First-principles data

[PET-MAD-S 1.6 (machine-learned potential)] barium strontium silicide (BaSrSi4) (P2/m, monoclinic), (010)-plane biaxial strain: +1.5%: energy relative to the unstrained structure = 3.235 meV atom⁻¹, ⟨σ_∥⟩ (tension positive) = 1.392 GPa
[PET-OMat-S (machine-learned potential)] brookite titania (Pbca, orthorhombic), -4.5% biaxial (001) strain at constant perpendicular cell length: energy relative to the unstrained structure = 65.38 meV atom⁻¹, ⟨σ_∥⟩ (tension positive) = -22.47 GPa
[MACE-MPA-0 (machine-learned potential)] ScPb2SbO6 (P4/mmm), -3% uniaxial strain along [110], other dimensions held: energy relative to the unstrained structure = 11.09 meV atom⁻¹, tension-positive uniaxial stress = -9.033 GPa
[DFT (PBE)] FeCo3 intermetallic (P4/mmm, tetragonal), (100)-plane biaxial strain: +2% (remark: doubtful): energy relative to the unstrained structure = 9.471 meV atom⁻¹
[PET-MAD-S 1.6 (machine-learned potential)] AlGaAsSb (R3m, rhombohedral), +2% biaxial (10-10) strain at constant perpendicular cell length: energy relative to the unstrained structure = 9.234 meV atom⁻¹, ⟨σ_∥⟩ (tension positive) = 2.705 GPa
[RPBE] lutetium scandium indium nitride (Lu2ScInN4) (I-4m2, tetragonal), -2.25% biaxial (110) strain at constant perpendicular cell length: energy relative to the unstrained structure = 17.03 meV atom⁻¹, ⟨σ_∥⟩ (tension positive) = -9.990 GPa
[DFT (PBEsol)] Cd4SSe2Te (Pm, monoclinic), (010)-plane biaxial strain: +1.5%: energy relative to the unstrained structure = 2.803 meV atom⁻¹, ⟨σ_∥⟩ (tension positive) = 1.071 GPa
[PET-OMAD-S (machine-learned potential)] TiCrC2 (R-3m), +0.75% biaxial strain in the (11-20) plane: energy relative to the unstrained structure = 1.829 meV atom⁻¹, ⟨σ_∥⟩ (tension positive) = 4.326 GPa
[DFT-LDA] trigonal tellurium, (0001)-plane biaxial strain: +3.6%: energy relative to the unstrained structure = 8.972 meV atom⁻¹, ⟨σ_∥⟩ (tension positive) = 1.354 GPa
[MEAM (force field)] w-aluminum nitride, sheared by +1.12% between the [1-100] and [0001] axes: energy relative to the unstrained structure = 0.282 meV atom⁻¹, shear stress τ = 0.775 GPa
[DFT (PBEsol)] antimony(III) telluride (Sb2Te3), free-standing 2D crystal, biaxial in-plane strain ε = +3%: energy relative to the unstrained structure = 12.15 meV atom⁻¹, mean in-plane stress (σ_xx + σ_yy)/2 (negative in compression) = 2.132 N/m
[PET-OMat-S (machine-learned potential)] Y2GeSnO7 (Cm, monoclinic), (010)-plane biaxial strain: -1.5%: energy relative to the unstrained structure = 3.435 meV atom⁻¹, ⟨σ_∥⟩ (tension positive) = -2.375 GPa